DFT results

According to r2SCAN, monoclinic FrLiSO3·2H2O (space group Cm) has a calculated band gap of 4.71 eV. At the r2SCAN level, Co$_{3}$Ru (space group #194) shows a wavelength (dip in reflectance) of 570 nm and a reflectance (dip in reflectance) of 62 %. At the r2SCAN level, Cs$_{3}$CuF$_{6}$ (space group #12) shows a calculated least direct gap of 2.29 eV. At the r2SCAN level, GaIrSc$_{4}$Zn$_{2}$ (space group #166) shows a field gradient Vzz (Zn) of 0.57 ×10²¹ V/m², a field gradient's asymmetry (Zn) of 0.00, a quadrupole coupling size (Zn) of 1.69 MHz, a highest NQR line (Zn) of 0.508 MHz, a field gradient Vzz (Ga) of -1.95 ×10²¹ V/m² and a field gradient's asymmetry (Ga) of 0.00. According to r2SCAN, Ge$_{4}$IrLa$_{2}$Rh$_{3}$ (space group #115) has a mean Bader charge (La) of 1.61 e, a mean Bader charge (Rh) of -0.84 e, a mean Bader charge (Ir) of -0.96 e and a mean Bader charge (Ge) of 0.06 e. According to r2SCAN, CuTiZnZr (space group #28) has a volume of 16.3 Å³/atom. At the r2SCAN level, BaCuPdSi$_{2}$ (space group #119) shows a width of hyperbolic range of 0.00 eV and a mean interband ε2 from 800 to 2500 nm of 19. At the r2SCAN level, Mg5PtAg4 (space group P4/mmm) shows a states at the Fermi level per eV per atom of its element (Pt 5d) of 0.27 and a states at the Fermi level per eV per atom of its element (Ag 4d) of 0.027. At the r2SCAN level, hexagonal Laves phase Ru$_{2}$Sc shows a colour CIELAB (L*) of 84, a colour CIELAB (a*) of 1, a colour CIELAB (b*) of 3 and a colour CIELAB (C*) of 3. At the r2SCAN+U level, Cu$_{2}$F$_{6}$Pd (space group #15) shows a nearest neighbours (Cu–F) of 1.88 Å and a nearest neighbours (Pd–F) of 1.97 Å. According to r2SCAN, Sc2Zn2In (space group Cmmm) has a plasma frequency of 4.49 eV, a rms Fermi velocity of 4.45 ×10⁵ m/s, a resistivity times mean free path of 11.5 ×10⁻¹⁶ Ω m², a lowest plasma frequency of 3.99 eV, a highest plasma frequency of 5.06 eV and a resistivity times mean free path along best axis of 9.28 ×10⁻¹⁶ Ω m². According to r2SCAN, YAuGeS3 (space group Cmcm) has an electron density of states mass of 1.0 m_e, an effective density of conduction states at 300 K of 2.6e+19 per cm³, a distance to the next conduction band of 0.82 eV, a hole mass of 0.56 m_e, a hole density of states mass of 0.71 m_e and an effective density of valence states at 300 K of 1.5e+19 per cm³. According to r2SCAN, Mn$_{3}$Pt$_{4}$Sc (space group #51) has a nearest neighbours (Mn–Pt) of 2.69 Å and a nearest neighbours (Sc–Pt) of 2.78 Å. According to r2SCAN, CeLi$_{4}$Np$_{3}$S$_{8}$ (space group #166) has a net moment of 0.69 μB/atom. According to r2SCAN+rVV10, CsTe4 (space group P21/c) has an elastic constant (C11) of 25.4 GPa, an elastic constant (C12) of 9.6 GPa, an elastic constant (C13) of 15.6 GPa, an elastic constant (C22) of 42.0 GPa, an elastic constant (C23) of 10.8 GPa and an elastic constant (C33) of 22.5 GPa. According to HSE06, Mg2Pt3Ge (space group R-3m) has a calculated band gap of 0.00 eV.